formula & space group & system & method & result \\
\hline
RuNi4Cr & C2/m & 99Ru Mössbauer parameters & DFT-r2SCAN & isomer shift against Ru metal (Ru) 0.09 mm/s; quadrupole coupling (Ru) -0.18 mm/s; field gradient Vzz (Ru) -2.26 ×10²¹ V/m²; field gradient's asymmetry (Ru) 0.73 \\
Al2RuSc5 & Pbam & 99Ru Mössbauer parameters & DFT-r2SCAN & isomer shift against Ru metal (Ru) 0.17 mm/s; quadrupole coupling (Ru) -0.71 mm/s; field gradient Vzz (Ru) -9.20 ×10²¹ V/m²; field gradient's asymmetry (Ru) 0.77 \\
AcGeRuO6 & P-31c & 99Ru Mössbauer parameters & DFT-r2SCAN & isomer shift against Ru metal (Ru) 0.06 mm/s; quadrupole coupling (Ru) 0.20 mm/s; field gradient Vzz (Ru) 2.55 ×10²¹ V/m²; field gradient's asymmetry (Ru) 0.14 \\
InIrRuZr & F-43m & 99Ru Mössbauer parameters & DFT-r2SCAN & isomer shift against Ru metal (Ru) -0.58 mm/s; quadrupole coupling (Ru) 0.00 mm/s \\